Simulation summary

Calculations on an interstitial Au atom in alpha-Sb2Te3 with DFT-HSE06 yield a minimum Au–Te interatomic distance in charge state +1 of 2.90 Å and a minimum Au–Sb interatomic distance in charge state -1 of 2.62 Å. Calculations on Ir on Si's site in 3C-SiC (F-43m) (net spin 0 μB at charge +1 and 1 μB at charge 0) with HISS (remark: the carrier changes its orbital on the way; such barriers missed their lab check, and real ones can be far lower) yield an electron capture barrier from Marcus theory (initial charge state +1) of 0.07 eV and a hole capture barrier from Marcus theory (initial charge state 0) of 2.41 eV. With ωB97X-D3(BJ), we obtain for gaseous SiH(CH3)2(SCH3) an electric dipole moment of 1.50 D. With DFT-r2SCAN, we obtain for a Zn atom (bonded to 5 O; to 4 O without the defect; 3.13 Å from the defect) at interstitial H (charge -1; as a hydroxyl; nearest metals Zn at 2.4 Å, Zn at 2.6 Å, In at 2.7 Å, In at 2.8 Å and In at 2.8 Å) in a-InZnO (In:Zn = 2:1) (remark: such values missed their lab check; a learned potential made the glass; it may ionize in a larger cell; metals trap two of the electrons, and in HSE06 such forms are almost never as stable as charge +1; the sign means little, as η is near 1) a C_Q (e²qQ/h) of ⁶⁷Zn of -29.7 MHz and an EFG tensor asymmetry of 0.98. With r2SCAN on r2SCAN+rVV10 geometries, we obtain for a Cl atom (bonded to W; one of 2 alike) of intact adsorbed WO2Cl2 on hydroxylated α-cristobalite SiO2(101) (single silanols, 4.9 OH/nm²) (surface concentration Γ = 0.61 nm⁻²) an atoms-in-molecules (AIM) charge on Cl in the ground state of -0.48 e, a Q_Bader of Cl (final state, incl. core-hole charge) of 0.14 e, an increase in the adsorbate's Bader electron population with the core hole (an overestimate of the charge transfer) of 0.08 and a difference between the highest and lowest initial-state Cl 2p3/2 shifts of like atoms of 0.06 eV. With DFT-HSE06, we obtain for a defect pair of a W atom occupying a Hf lattice site and a Ga atom occupying a Hf lattice site in HfZrO4 (Pc, #7) (polar orthorhombic phase, Hf and Zr in alternate (001) planes, charge -1, spin 1, about C1 symmetry, nucleus: Zr with 7 O at 2.08 to 2.29 Å, 3.38 Å from the atom with the most spin) a Voronoi spin population of the atom of 0.006 electrons, a net s-electron spin within the atom's projector augmented-wave sphere of 0.003 electrons and an atomic d spin population ρd (PAW sphere) of 0.005 electrons. Calculations on Ga-doped ZnSe (F-43m, 3.4×10²⁰ cm⁻³, 1.56% of Zn sites substituted) (regularly spaced neutral dopants, constrained to the pristine r2SCAN cell, no SO coupling) with DFT-r2SCAN (remark: not checked against measurements) yield a height of the Fermi level above the conduction band bottom for rigid-band doping of the pure crystal to the same free-electron density of 0.876 eV and an electronic density of states at EF from the undoped band structure, rigidly filled with the same number of conduction electrons of 8.8e+20 per eV per cm³. Calculations on the reaction AsCl3(g) → AsCl2* + Cl* (dissociative adsorption) at the two atoms of one dimer (bare Ge and bare Ge) on otherwise hydrogen-covered germanium (001)-(2×1) surface (2.56 nm² simulation cell) with HSE06-D3(BJ)//r2SCAN+rVV10 with a ωB97M-V cluster correction (remark: r2SCAN+rVV10 missed its lab check on barriers; a barrierless path may exist) yield an Ea (relative to the adsorbed state) of 0.15 eV, an ETS relative to separated reactants of -0.45 eV, an Ea,rev of 2.23 eV and an energetic span of the reaction path (largest rise from any state to a later one) of 0.15 eV. With r2SCAN ΔSCF, we obtain for an O atom (of a hydroxyl; neighbours Ga at 1.97 Å (which has 5 O), Ga at 2.10 Å (5 O), Ga at 2.23 Å (5 O); H at 0.964 Å; 0.96 Å from the defect) at interstitial H (charge -1; as a hydroxyl; nearest metals Ga at 2.6 Å, Ga at 2.6 Å, Ga at 2.7 Å, Ga at 2.8 Å and Ga at 3.0 Å) in amorphous In-Ga oxide (In:Ga = 1:5) (remark: a learned potential made the glass; metals trap two of the electrons, and in HSE06 such forms are almost never as stable as charge +1; includes a lasting rearrangement of the glass; without the cell's charged background, about 0.2 eV higher per unit of positive charge) an O 1s binding energy relative to the average for oxygen in the defect-free film of 1.48 eV. Calculations on a defect pair of B on the N site and an Al atom occupying a B lattice site in hexagonal BN (at the measured lattice, charge +1, spin 1/2, about Cs symmetry, nucleus: N with 3 B at 1.40 to 1.46 Å, 2.71 Å from the atom with the most spin, mean of 2 alike) with DFT-HSE06 yield an isotropic hyperfine parameter A_iso of ¹⁴N of 1.41 MHz, a ¹⁴N anisotropic hyperfine constant b (A∥ = a + 2b) of 2.18 MHz, a quadrupolar coupling constant CQ for nitrogen-14 of 0.52 MHz, an asymmetry parameter of the electric-field-gradient (EFG) tensor of 0.80, a Voronoi spin population of the atom of 0.039 electrons and a net s-electron spin within the atom's projector augmented-wave sphere of 0.001 electrons. With HSE06 on r2SCAN geometries, we obtain for an O atom (bonded to 2 In and 1 Ga; to 2 In and 2 Ga without the defect; 2.91 Å from the defect) at an O vacancy holding two H (charge +2; as one H on metal and a hydroxyl; the missing O was bonded to 2 In and 2 Ga; nearest metals Ga at 2.0 Å, In at 2.3 Å, Ga at 2.3 Å, In at 3.0 Å and In at 3.3 Å) in amorphous In-Ga oxide (In:Ga = 1:1) (remark: such values missed their lab check; a learned potential made the glass) a ¹⁷O C_Q of 2.91 MHz. Calculations on a defect pair of an interstitial H atom and a Mn atom occupying a Ga lattice site in GaN (total magnetic moment 4 μB for q = +1 and 5 μB for q = 0) with HISS (remark: such values missed their lab check) yield an Eem^vert (e⁻ capture, initial q = +1) of 2.05 eV, a vertical excitation energy from the defect level to the CBM, initial charge state 0 of 3.65 eV, a vertical transition energy for radiative hole capture, initial charge state 0 of 0.41 eV and a vertical photoionization energy for hole emission from charge state +1 of 2.01 eV.